Li8SiO6 (octalithium silicate) (space group P6_3cm) | PBE0@PBE | calculated lowest direct band-gap energy E_dir 7.114 eV
reidite (zirconium silicate), (001) plane strained biaxially by -1% | HSE06@PBE | calculated lowest direct band-gap energy E_dir 6.514 eV
NaLiTa2O6 (space group R3) | DFT (PBE) | calculated lowest direct band-gap energy E_dir 3.370 eV
Ge3Si5 (space group Cmm2), -0.8% [010] uniaxial strain | PBE0@PBE | calculated lowest direct band-gap energy E_dir 1.453 eV
ZrO2 (zirconium dioxide) (space group P4_2/nmc) | GW (G0W0 from LDA) | calculated lowest direct band-gap energy E_dir 5.865 eV [measured: ZrO2 (tetragonal, P42/nmc): smallest direct gap 5.87 eV (film, nanostructure, 5 nm layers in Al2O3 nanolaminate, Al2O3 absorption subtracted, optical transmission and reflection)]
K2TaNbO6 (space group Fm-3m), P = 5 GPa | HSE06@PBE | calculated lowest direct band-gap energy E_dir 3.759 eV
SnSi3C4 (space group Amm2), +3% [001] uniaxial strain | revPBE | calculated lowest direct band-gap energy E_dir 1.417 eV
AlTaO4 (aluminum tantalate) (space group Cmmm) | HSEsol | calculated lowest direct band-gap energy E_dir 3.306 eV
K2TiF6 (space group P-3m1), +3% shear strain between [11-20] and [1-100] | DFT (PBEsol) | calculated lowest direct band-gap energy E_dir 5.013 eV
MoSSe (space group P-6m2) | HSE06 hybrid DFT | calculated lowest direct band-gap energy E_dir 1.363 eV
La3NbO7 (space group Cmcm), -2.4% [100] uniaxial strain | DFT-LDA | calculated lowest direct band-gap energy E_dir 2.984 eV
Mo4S6SeTe (space group P3m1) | DFT-LDA | calculated lowest direct band-gap energy E_dir 0.985 eV
GeBiSbS4 (space group Cm) | PBE0@PBE | calculated lowest direct band-gap energy E_dir 0.846 eV
GeSi2N4 (space group P2_1/m), (010) plane strained biaxially by -1% | HSE06@PBE | calculated lowest direct band-gap energy E_dir 5.568 eV
vacancy-ordered double perovskite Cs2SnCl6 (space group Fm-3m), +1.5% biaxial strain in the (001) plane, other dimensions held | HSE06@PBE | calculated lowest direct band-gap energy E_dir 4.059 eV [measured: unstrained Cs2SnCl6 (vacancy-ordered double perovskite, Fm-3m): band gap 3.9 eV]
WMo3Te8 (space group Pmm2), +1% [100] uniaxial strain | HSE06@PBE | calculated lowest direct band-gap energy E_dir 1.265 eV
rhombohedral BTO, (0001) plane strained biaxially by -1.5% | GW (G0W0 from PBE) | calculated lowest direct band-gap energy E_dir 4.520 eV [measured: unstrained BaTiO3 (P4mm): smallest direct gap 3.05 eV (298 K, optical absorption)]
AgCuGa2Se4 (space group I-4) | HSE06 hybrid DFT | calculated lowest direct band-gap energy E_dir 1.251 eV
ZrSn2S6, two-dimensional (2D) nanosheet | LDA (VWN) | calculated lowest direct band-gap energy E_dir 1.165 eV
GeSi2O6 (space group C2), +2.4% biaxial strain in (001), no Poisson relaxation | LAK | calculated lowest direct band-gap energy E_dir 5.563 eV
RbAlO2 (space group Fd-3m) | HSE06@PBE | calculated lowest direct band-gap energy E_dir 4.961 eV
K5SnAs3 (space group P2_1/c), (001) plane strained biaxially by -0.5% | mBJ | calculated lowest direct band-gap energy E_dir 1.806 eV
Mo2SSe3 (space group P-3m1), (0001) plane strained biaxially by -0.75% | r2SCAN+D3(BJ) | calculated lowest direct band-gap energy E_dir 1.565 eV
CdZnSn2O6 (space group R3) | DFT (PBEsol) | calculated lowest direct band-gap energy E_dir 1.324 eV